{"compound": "HfWO₄", "space_group": "Pc", "method": "AM05", "remark": "doubtful: it includes the strain energy of another functional's geometry", "ΔE_mix vs. P21/c HfO₂ and P21/c WO₂ [meV atom⁻¹]": 66.28}